{"formula": "elemental silicon", "case": "aluminum–sulfur complex (Al(Si)–S(Si)), charge 0, spin 1/2, about Cs symmetry, nucleus: S with 2 Si at 2.30 Å and 1 Al at 2.43 Å, part of the defect, 2.76 Å from the atom with the most spin", "xc": "r2SCAN on HSE06 geometries", "remark": "the isotropic part lacks core polarization", "isotropic hyperfine parameter a for ³³S [MHz]": 170, "anisotropic ³³S hyperfine parameter b (A∥ = a + 2b) [MHz]": 2.27}
{"formula": "monoclinic hafnium dioxide", "sg": "P21/c", "case": "oxygen-site sulfur, charge -1, spin 1/2, on the O site with 3 Hf at a mean 2.08 Å, about C1 symmetry, nucleus: S with 3 Hf at 2.37 to 2.52 Å and 2 O at 2.66 to 2.70 Å, part of the defect, 2.39 Å from the atom with the most spin", "xc": "DD-PBE0 on HSE06 geometries", "remark": "the isotropic part lacks core polarization", "isotropic hyperfine parameter a for ³³S [MHz]": -3.54, "anisotropic ³³S hyperfine parameter b (A∥ = a + 2b) [MHz]": -0.20}